Calculated properties

r2SCAN+DMFT at 600 K with a fixed double counting, paramagnetic predicts that PdFe₃ (space group Pm3̄n) (double counting: fixed, bands: r2scan, kelvin: 600) has a band gap of the paramagnetic state from DMFT of 0.0 eV, a DMFT long-time local moment along one axis in the paramagnetic state, maximum over sites of 2.26 Bohr magnetons and a largest equal-time local moment ⟨m_z²⟩^(1/2) from dynamical mean-field theory (DMFT) of 2.61 Bohr magnetons.